| compound | system | method | remark | shortest bond from adsorbate N to surface Hf [Å] | shortest H-bond distance r(H···O), adsorbate N-H donor [Å] | largest N-H bond length change upon adsorption [Å] |
|---|---|---|---|---|---|---|
| NH3 adsorbate on a clean amorphous HfO2 substrate | non-dissociative adsorption, θ = 0.84 nm⁻² | r2SCAN+rVV10 | one small patch, and a learned potential made the glass | 2.31 | 2.01 | 0.020 |